When vanadium (V, which isn't a vacancy) on Al's site in GaAl3P4 (space group P-43m) (an ordered alloy) is calculated with r2SCAN, the number of singly occupied orbitals in the +1 charge state is 1, the number of singly occupied orbitals in the 0 charge state is 2, the number of singly occupied orbitals in the -1 charge state is 3, the μ_V in the PAW sphere at defect charge state q = +1 is 1.14 Bohr magnetons, the μ_V in the PAW sphere at defect charge state q = 0 is 1.87 Bohr magnetons and the μ_V in the PAW sphere at defect charge state q = -1 is 2.31 Bohr magnetons.

We ran r2SCAN on C(i) in cubic scandia (remark: the spin is unsure; a lower state may be missing) and found that its number of singly occupied orbitals in the -1 charge state is 1 and its number of singly occupied orbitals in the -2 charge state is 0.0.

We ran r²SCAN+rVV10 on Ta(Zn) in ordered Mg0.5Zn0.5Se (space group P-4m2) (chemically ordered alloy) (remark: the spin is unsure) and found that its number of singly occupied orbitals in the +3 charge state is 0.0, its number of singly occupied orbitals in the +2 charge state is 1, its number of singly occupied orbitals in the +1 charge state is 2, its number of singly occupied orbitals in the 0 charge state is 3, its number of singly occupied orbitals in the -1 charge state is 2 and its μ_Ta in the PAW sphere at defect charge state q = +2 is 0.66 Bohr magnetons.